Simulation summary

| Crystal | Space group | Case | Method | Density of states within about 0.2 eV of the Fermi level [states/eV per atom] |
|---|---|---|---|---|
| Mg2Pd2In3 | C2/m | (100) surface, 9.1 Å film | DFT-HSE06 | 0.297 |